{"formula": "the reaction IrCp(CO)2* → Ir(cyclo[CCHCHCHCH])(CO)2* + H* on Si-terminated IrSi(011) (axes b < a < c)", "xc": "rev-vdW-DF2", "remark": "this method puts whole depositions too far uphill", "reaction energy with each species adsorbed separately [eV]": -0.51}
{"formula": "enolic acetylacetone molecule adsorbed on a clean RuAl(110) slab", "case": "adsorbed as the whole molecule, 1.00 per square nanometre", "xc": "vdW-DF2", "d_min(C_ads-Ru_surf) [Å]": 2.16}